At the N12 level, the Mn-Co-Ga compound MnCo₄Ga₃ [Pmmm, No. 47] (+2.4% (100) biaxial strain) shows a magnetic moment per atom of 0.59 Bohr magnetons per atom.
According to HLE16, the Sr-Mn-In compound SrMnIn₃ [Pm-3m, No. 221] (uniaxial strain ∥ [001]: +2%) has a magnetic moment per atom of 0.00 Bohr magnetons per atom.
According to MS2, the Co-Sn compound CoSn [Pm-3m, No. 221] (constrained to the CoAl lattice) (remark: doubtful) has a magnetic moment per atom of 0.30 Bohr magnetons per atom.
According to GGA-PBEsol, the Co-Cu-Al compound Co₃Cu₃Al₂ [Amm2, No. 38] (+0.75% (001) biaxial strain) (remark: doubtful) has a magnetic moment per atom of 0.29 Bohr magnetons per atom.
At the r²SCAN level, TaMoCo5Pt [P1] shows a magnetic moment per atom of 0.49 Bohr magnetons per atom.
According to MS1, the uranium palladium silicide UPd₂Si₂ [I4/mmm, No. 139] (+3.6% (001) biaxial strain, out-of-plane dimension fixed) has a magnetic moment per atom of 0.00 Bohr magnetons per atom.
According to GGA-PBEsol, the Co-Al compound Co₅Al [P-62m, No. 189] (+1% (0001) biaxial strain) has a magnetic moment per atom of 1.12 Bohr magnetons per atom.
According to r2SCAN+SOC, V2Cr3Ru [R-3m] has a magnetic moment per atom of 0.27 Bohr magnetons per atom.